Computed values

Crystal & System & Theory & Remark & Equilibrium charge state for EF = E_VBM of a-InGa3Zn2O8 [e] & Most stable charge state when EF lies at the CBM of a-InGa3Zn2O8 [e] \\
\hline
interstitial In near the a-Al2O3/a-InGa3Zn2O8 interface & 5.7 Å into the amorphous InGa3Zn2O8 from interface 2, bonded to 6 O at charge +3, bonded to 1 In + 3 O at charge +1 & HISS & one site in one model; shallow levels aren't counted & 3 & 1 \\